harmonic transition-state theory on rev-vdW-DF2 predicts that the reaction RhF6* → RhF5* + F* on Rh(111) (remark: this method missed its lab check on barriers) has a decadic logarithm of the forward rate coefficient in s⁻¹ at 200 °C of 9.7, a decadic logarithm of the forward rate coefficient in s⁻¹ at 300 °C of 10.2, a decadic logarithm of the forward rate coefficient in s⁻¹ at 400 °C of 10.6, a base-10 logarithm of the per-site reverse rate constant in s⁻¹ at 300 °C and unit coverages of -0.4 and a log10 of the reactive sticking coefficient at 300 °C of 0.0. r2SCAN ΔSCF predicts that an O atom (neighbours Zn at 1.85 Å (which has 3 O), In at 2.03 Å (4 O), In at 2.22 Å (6 O); 3.19 Å from the defect) at an O vacancy (charge +2; the missing O was bonded to 2 In and 1 Zn; nearest metals Zn at 2.0 Å, In at 2.0 Å, In at 2.6 Å, Ga at 3.1 Å and Ga at 3.2 Å) in amorphous InGaZnO₄ quenched at 270 K/ps (remark: not checked against measurements; a learned potential made the glass; without the cell's charged background, about 0.2 eV higher per unit of positive charge) has an O 1s core-level shift (CLS) from the mean O binding energy in the pristine film of 0.08 eV. rev-vdW-DF2 predicts that CO on O-precovered Mo(110) (10.7 O/nm²) (surface cell area 1.12 nm²) (remark: the layer has a lower arrangement that the search missed) has a net QTAIM charge on the adsorbate of -0.33 e, a work function change upon adsorption, ΔΦ of 0.28 eV and a largest harmonic frequency of the adsorbed species of 1951 1/cm. PBEsol predicts that interstitial O at the coincidence interface of Si-terminated CoSi2(111) with N-terminated WC-type TaN(0001) (one solute atom per 0.86 nm², matched at 7:12 surface cells, rotated by 10.9°, TaN strained by -2.2% and -2.2%) (remark: the same calculation in r2SCAN missed its lab check; an idealized interface, with no sites tried inside the TaN; a lower structure may exist; the clean interface may be only metastable; the fracture surfaces are metastable; a lower, rearranged form isn't counted; the conductor would break within itself first) has a solute-induced change in the work of separation per solute atom in the Rice-Wang model, solute on the CoSi₂ side after fracture (negative = embrittling) of -0.35 eV.